First-principles data

Q: What does r²SCAN ΔSCF on r²SCAN+rVV10 geometries give for a surface N atom (bonded to 2 Si, and to Si of the adsorbate; level with the adsorbate-free surface's top heavy atom; one of 2 alike) beside reacted SiCl4 (split into Cl2Si (on N) and 2 × Cl (on Si)) on clean β-Si3N4(10-10) surface (adsorbate coverage of 0.76 per nm²) (remark: its lab check passed, but had no case like this; other products may be lower)?
A: The N 1s core-level binding energy (CLBE, from the surface's pre-adsorption vacuum level, aligned to one measured peak) is 403.45 eV, the binding energy offset of the nitrogen 1s photoemission peak from the substrate's own peak is -0.07 eV, the initial-state N 1s chemical shift referenced to the substrate signal is -0.14 eV and the final-state contribution to the N 1s core-level shift relative to the substrate peak is 0.07 eV.

Task: estimate the r²SCAN ΔSCF on r²SCAN+rVV10 geometries result for an N atom (in C8H25N4Ti; bonded to H, 2 C and Ti; donating an H bond to O) of reacted Ti(NMe2)4 (turned into C8H25N4Ti (with H from the slab, on O)) on hydroxylated anatase TiO2(001), with 4.7 terminal OH per nm² (coverage 0.78 per nm²) (remark: its lab check passed, but had no case like this; the real surface's full reconstruction is left out; other products may be lower).
Answer: N 1s core-level binding energy (CLBE, from the surface's pre-adsorption vacuum level, aligned to one measured peak) 405.59 eV

Task: estimate the r²SCAN ΔSCF on r²SCAN+rVV10 geometries result for an N atom (in C2H6N; bonded to 2 C, and to Hf of the surface) of the adsorbed product of the step ZrCp(NMe2)3 → Zr(C5H5)(NMe2)2* + NMe2* on pristine monoclinic HfO2(-111) (adsorbate coverage of 0.76 per nm²) (remark: its lab check passed, but had no case like this; the product may have lower forms).
Answer: N 1s core-level binding energy (CLBE, from the surface's pre-adsorption vacuum level, aligned to one measured peak) 402.13 eV

Q: What does r²SCAN ΔSCF on r²SCAN+rVV10 geometries give for a surface N atom (bonded to 3 Al, and to Hf of the adsorbate; 0.2 Å above the adsorbate-free surface's top heavy atom) beside reacted Hf(NEtMe)4 (split into C9H24HfN3 (on Al and N) and C3H8N (on Al)) on pristine AlN(10-10) (adsorbate coverage of 0.59 per nm²) (remark: its lab check passed, but had no case like this; other products may be lower)?
A: The N 1s core-level binding energy (CLBE, from the surface's pre-adsorption vacuum level, aligned to one measured peak) is 401.19 eV, the binding energy offset of the nitrogen 1s photoemission peak from the substrate's own peak is 0.08 eV, the initial-state N 1s chemical shift referenced to the substrate signal is 0.37 eV and the final-state contribution to the N 1s core-level shift relative to the substrate peak is -0.29 eV.

Task: estimate the PBEsol ΔSCF on r²SCAN+rVV10 geometries result for an N atom (bonded to 2 H and C, and to Si of the surface) of intact adsorbed EtNH2 on adsorbate-free Si(100) with buckled Si-Si dimers in a p(2×2) arrangement (adsorbate coverage of 0.85 per nm²).
Answer: N 1s core-level binding energy (CLBE, from the surface's pre-adsorption vacuum level, aligned to one measured peak) 406.33 eV

Q: What does HSE06 ΔSCF on r²SCAN+rVV10 geometries give for an N atom (in C8H25HfN4; bonded to 2 C and Hf; one of 3 alike) of reacted Hf(NMe2)4 (turned into C8H25HfN4 (with H from the slab, on O)) on (100) surface of Si0.5Ge0.5 with each dimer capped by OH at silicon and H at germanium, the groups alternating sides along the row (adsorbate coverage of 0.82 per nm²) (remark: its lab check passed, but had no case like this; one random arrangement of the alloy; other products may be lower)?
A: The N 1s core-level binding energy (CLBE, from the surface's pre-adsorption vacuum level, aligned to one measured peak) is 402.13 eV.

Task: estimate the HSE06 ΔSCF on r²SCAN+rVV10 geometries result for an N atom (in C6H18N3Zr; bonded to 2 C and Zr, and to Si of the surface) of reacted Zr(NMe2)4 (split into C6H18FN3Zr (with F from the slab, on O and Si) and C2H6N (on Si)) on (101) face of alpha-cristobalite (SiO2) bearing 4.9 fluorine atoms per square nanometer (adsorbate coverage of 0.61 per nm²) (remark: its lab check passed, but had no case like this; other products may be lower).
Answer: N 1s core-level binding energy (CLBE, from the surface's pre-adsorption vacuum level, aligned to one measured peak) 405.28 eV

Q: What does RPBE ΔSCF on r²SCAN+rVV10 geometries give for a surface N atom (bonded to 5 Ta, and to Mo of the adsorbate; 0.6 Å below the adsorbate-free surface's top heavy atom) beside reacted MoOCl4 (split into Cl4Mo (on N and Ta) and O (on Ta)) on clean (100) facet of the cubic polymorph of TaN (distorted structure) (adsorbate coverage of 0.65 per nm²) (remark: its lab check passed, but had no case like this; the thin slab distorts; the surface is metastable, as it has a lower form; the slab is probably too thin, so it may be 0.4 eV off; other products may be lower)?
A: The N 1s BE (vs. E_F, one-point calibration to experiment) is 398.13 eV and the binding energy offset of the nitrogen 1s photoemission peak from the substrate's own peak is -0.32 eV.

Task: estimate the r²SCAN ΔSCF on r²SCAN+rVV10 geometries result for an N atom (in C8H17Cu2N2; bonded to 2 C and Cu; one of 2 alike) of the adsorbed product of the step O-H* + [Cu(iPr-amd)]2 → O-Cu2(iPr-amd)* + HiPr-amd (iPr-amd = N,N'-diisopropylacetamidinato) on surface-hydroxylated (0001) α-Al2O3 (areal density of bridging OH = 15.3 nm⁻²) (adsorbate coverage of 0.73 per nm²) (remark: its lab check passed, but had no case like this; the product may have lower forms).
Answer: N 1s core-level binding energy (CLBE, from the surface's pre-adsorption vacuum level, aligned to one measured peak) 402.43 eV